First-principles data

amorphous In-Ga-Zn-O (In:Ga:Zn = 1:3:2), 96 O atoms, pristine, quenched model 4 | r2SCAN (remark: not checked against measurements; a learned potential made the glass) | mean initial-state O 1s core-level shift (CLS) of the 15 sites with 1 In and 2 Ga nearest neighbours, relative to the mean binding energy of all O sites 0.04 eV | initial-state O 1s core-level shift (CLS) averaged over the 6 sites bonded to 1 In, 2 Ga and 1 Zn and referenced to the mean binding energy of all O sites 0.06 eV | initial-state O 1s core-level shift (CLS) averaged over the 11 sites bonded to 1 In, 1 Ga and 1 Zn and referenced to the mean binding energy of all O sites -0.26 eV | initial-state O 1s core-level shift (CLS) averaged over the 5 sites bonded to 1 In, 1 Ga and 2 Zn and referenced to the mean binding energy of all O sites 0.17 eV | mean initial-state O 1s core-level shift (CLS) of the 3 sites with 1 In and 3 Zn nearest neighbours, relative to the mean binding energy of all O sites -0.31 eV
silanol-terminated SiO$_{2}$ (α-cristobalite, (101) face) with 4.9 single ≡Si–OH sites per nm², C atom (in C6H19N3OTa; bonded to 3 H and N; one of 6 alike) of the adsorbed product of the step O-Ta(NMe2)4* + H2O → O-Ta(NMe2)3(OH)* + HNMe2 (earlier: Ta(NMe2)5 binds at O-H and loses NMe2 as HNMe2), adsorbate coverage of 0.61 per nm² | r2SCAN ΔSCF on r2SCAN+rVV10 geometries (remark: not checked against measurements; the product may have lower forms) | core-level C 1s binding-energy shift (relative to C bonded to 3 H and N in gaseous Ta(NMe2)5) 0.62 eV | initial-state part of the C 1s shift (relative to C bonded to 3 H and N in gaseous Ta(NMe2)5) 1.02 eV | final-state (screening) part of the C 1s shift (relative to C bonded to 3 H and N in gaseous Ta(NMe2)5) -0.40 eV